Computed values

Ba2Zn2Ga2Cr7Sn2O22 (P-3m1), at 300 K; r²SCAN+U (remark: metallic, and in good metals electrons carry most of the heat; the lattice part leaves out scattering by electrons, so may be too high); lattice thermal conductivity (a) 7.2 W/(m K); lattice thermal conductivity (b) 7.2 W/(m K); lattice thermal conductivity (c) 3.1 W/(m K)
monoclinic Ba2Ag(PO4)2 (C2/m, No. 12), at 600 kelvin; r2SCAN meta-GGA; lattice thermal conductivity 1.5 W/(m K); isotopically pure lattice thermal conductivity 1.5 W/(m K); lattice thermal conductivity in 100 nm grains 1.3 W/(m K); lattice thermal diffusivity 0.70 mm²/s; isochoric heat capacity 2.21 MJ/(m³ K); heat capacity weighted anharmonic linewidth percent of frequency 5.5
tetragonal BiNiSbO6 (P42nm, No. 102), at 300 kelvin; r²SCAN+U; lattice thermal conductivity (a) 15 W/(m K); lattice thermal conductivity (b) 15 W/(m K); lattice thermal conductivity (c) 16 W/(m K)
orthorhombic BaCu2SnSe4 (Ama2, No. 40), at 300 kelvin; r²SCAN+rVV10; lattice thermal conductivity 1.3 W/(m K); isotopically pure lattice thermal conductivity 1.3 W/(m K); lattice thermal conductivity in 100 nm grains 0.88 W/(m K); lattice thermal diffusivity 0.86 mm²/s; isochoric heat capacity 1.53 MJ/(m³ K); heat capacity weighted anharmonic linewidth percent of frequency 4.6
monoclinic KLa2TaO6 (C2/m, No. 12), at 300 kelvin; r2SCAN meta-GGA; lattice thermal conductivity (a) 3.9 W/(m K); lattice thermal conductivity (b) 4.5 W/(m K); lattice thermal conductivity (c) 3.1 W/(m K)
orthorhombic CaGeS2 (Pmc21, No. 26), at 300 kelvin; r2SCAN meta-GGA; lattice thermal conductivity (a) 3.4 W/(m K); lattice thermal conductivity (b) 2.6 W/(m K); lattice thermal conductivity (c) 1.6 W/(m K)
Mg6Sn2Si (Immm), at 600 K; r2SCAN meta-GGA; lattice thermal conductivity (a) 2.6 W/(m K); lattice thermal conductivity (b) 2.4 W/(m K); lattice thermal conductivity (c) 2.3 W/(m K)
rhombohedral InS (R3m, No. 160), at 300 kelvin; r²SCAN+rVV10; lattice thermal conductivity (a) 16 W/(m K); lattice thermal conductivity (b) 16 W/(m K); lattice thermal conductivity (c) 2.1 W/(m K)
cubic Ca3NF3 (Pm-3m, No. 221), at 300 kelvin; r2SCAN meta-GGA; lattice thermal conductivity 13 W/(m K); isotopically pure lattice thermal conductivity 13 W/(m K); lattice thermal conductivity in 100 nm grains 7.9 W/(m K); lattice thermal diffusivity 5.6 mm²/s; isochoric heat capacity 2.32 MJ/(m³ K); heat capacity weighted anharmonic linewidth percent of frequency 2.5
rhombohedral SnP2Se6 (R3, No. 146), at 600 kelvin; r²SCAN+rVV10; lattice thermal conductivity (a) 1.4 W/(m K); lattice thermal conductivity (b) 1.4 W/(m K); lattice thermal conductivity (c) 0.42 W/(m K)
monoclinic AgIrS2 (P21/m, No. 11), at 300 kelvin; r2SCAN meta-GGA; lattice thermal conductivity (a) 13 W/(m K); lattice thermal conductivity (b) 14 W/(m K); lattice thermal conductivity (c) 7.9 W/(m K)
triclinic AuSc3O6 (P-1, No. 2), at 300 kelvin; r2SCAN meta-GGA; lattice thermal conductivity (a) 9.1 W/(m K); lattice thermal conductivity (b) 8.0 W/(m K); lattice thermal conductivity (c) 5.8 W/(m K)
monoclinic Ca3Al2N4 (C2/c, No. 15), at 600 kelvin; r2SCAN meta-GGA; lattice thermal conductivity 3.1 W/(m K); isotopically pure lattice thermal conductivity 3.1 W/(m K); lattice thermal conductivity in 100 nm grains 2.7 W/(m K); lattice thermal diffusivity 1.1 mm²/s; isochoric heat capacity 2.88 MJ/(m³ K); heat capacity weighted anharmonic linewidth percent of frequency 3.8
Ca2MnZrO6 (P21/c), at 300 K; r²SCAN+U; lattice thermal conductivity (a) 6.0 W/(m K); lattice thermal conductivity (b) 5.7 W/(m K); lattice thermal conductivity (c) 6.0 W/(m K)
rhombohedral BaNiMo2O8 (R-3, No. 148), at 600 kelvin; r²SCAN+U; lattice thermal conductivity (a) 1.2 W/(m K); lattice thermal conductivity (b) 1.2 W/(m K); lattice thermal conductivity (c) 0.85 W/(m K)
Bi6WO12 (R-3), at 300 K; r²SCAN+rVV10; lattice thermal conductivity 2.0 W/(m K); isotopically pure lattice thermal conductivity 2.0 W/(m K); lattice thermal conductivity in 100 nm grains 1.7 W/(m K); lattice thermal diffusivity 0.89 mm²/s; isochoric heat capacity 2.29 MJ/(m³ K); heat capacity weighted anharmonic linewidth percent of frequency 4.8
monoclinic Ca2InSbO6 (P21/c, No. 14), at 600 kelvin; r2SCAN meta-GGA; lattice thermal conductivity (a) 2.7 W/(m K); lattice thermal conductivity (b) 2.7 W/(m K); lattice thermal conductivity (c) 2.8 W/(m K)
monoclinic SrCaLaSbO6 (Pc, No. 7), at 600 kelvin; r2SCAN meta-GGA; lattice thermal conductivity 1.8 W/(m K); isotopically pure lattice thermal conductivity 1.8 W/(m K); lattice thermal conductivity in 100 nm grains 1.5 W/(m K); lattice thermal diffusivity 0.65 mm²/s; isochoric heat capacity 2.76 MJ/(m³ K); heat capacity weighted anharmonic linewidth percent of frequency 5.9
SrCa2O3 (P-3m1), at 600 K; r2SCAN meta-GGA; lattice thermal conductivity 4.3 W/(m K); isotopically pure lattice thermal conductivity 4.3 W/(m K); lattice thermal conductivity in 100 nm grains 3.4 W/(m K); lattice thermal diffusivity 1.6 mm²/s; isochoric heat capacity 2.68 MJ/(m³ K); heat capacity weighted anharmonic linewidth percent of frequency 5.3
cubic perovskite SrSiO3, at 300 kelvin; r2SCAN meta-GGA; lattice thermal conductivity 17 W/(m K); isotopically pure lattice thermal conductivity 17 W/(m K); lattice thermal conductivity in 100 nm grains 11 W/(m K); lattice thermal diffusivity 5.6 mm²/s; isochoric heat capacity 3.07 MJ/(m³ K); heat capacity weighted anharmonic linewidth percent of frequency 2.0
orthorhombic EuI2 (Pbca, No. 61), at 300 kelvin; r²SCAN+rVV10; lattice thermal conductivity (a) 0.68 W/(m K); lattice thermal conductivity (b) 0.47 W/(m K); lattice thermal conductivity (c) 0.82 W/(m K)
rhombohedral CoAl3O6 (R3, No. 146), at 300 kelvin; r²SCAN+U; lattice thermal conductivity 36 W/(m K); isotopically pure lattice thermal conductivity 36 W/(m K); lattice thermal conductivity in 100 nm grains 19 W/(m K); lattice thermal diffusivity 12 mm²/s; isochoric heat capacity 3.10 MJ/(m³ K); heat capacity weighted anharmonic linewidth percent of frequency 0.57
RbBe2(BO3)F2 (R-3c), at 300 K; r2SCAN meta-GGA; lattice thermal conductivity (a) 4.7 W/(m K); lattice thermal conductivity (b) 4.7 W/(m K); lattice thermal conductivity (c) 1.2 W/(m K)
orthorhombic BaSr3Si2 (Pmc21, No. 26), at 600 kelvin; r2SCAN meta-GGA; lattice thermal conductivity (a) 0.62 W/(m K); lattice thermal conductivity (b) 0.59 W/(m K); lattice thermal conductivity (c) 0.55 W/(m K)